DFT-PBEsol gives the (10$\bar{1}$0) Zr$_{3}$Mn$_{3}$Ge$_{2}$Si surface in P$\bar{6}$2m, No. 189 (t$_{film}$ = 5.7 Å) a work function φ of 3.5 eV.
optB86b-vdW predicts that the (110) surface of MnRh2Al in Fm-3m (6.3 Å film) has a work function φ of 4.7 eV.
DFT-PBEsol gives the (100) RhCu surface in I4$_{1}$/amd, No. 141 (t$_{film}$ = 11.1 Å) a work function φ of 5.1 eV.
AM05 gives the (11-20) surface of Pt3Cu in R-3m (6.8 Å film) a work function φ of 4.8 eV.